Calculated properties

silicon diselenide (SiSe$_2$) (space group P6$_3$/mmc) was studied in rVV10, where its energy relative to the C2221 structure equals 354.3 meV/atom.